First-principles data

Calculations on N6TiZr5 (space group #47) (-1% biaxial strain in the (001) plane) with DFT (r2SCAN) yield a maximum first-shell Zr–neighbour separation r_max of 2.305 Å and a (001) out-of-plane strain of 0.674 %.
Calculations on CoHfNiSi2 (space group #119) (+2.25% shear strain between [100] and [001]) with DFT (PBEsol) yield an average DOS within approximately ±0.2 eV of the Fermi level of 0.695 states/eV per atom, a near-E_F spin polarization of 5.05 %, a highest spin moment of any atom of 0.276 Bohr magnetons, an energy relative to the unstrained structure of 2.248 meV/atom and a shear stress component of 2.446 GPa.
Calculations on TiSiO4 (titanium orthosilicate) (space group #187) (+3% uniaxial strain along [1-100]) with DFT-LDA (remark: doubtful) yield a directional harmonic mean hole mass ⟨1/m_h*⟩⁻¹ of 1.660 m_0.
With PET-OMat-S (machine-learned potential), we obtain for GeBi2S2Te2 (space group Imm2) a lowest q = 0 optical phonon frequency ν_opt (minus sign if imaginary) of -99.70 cm^-1.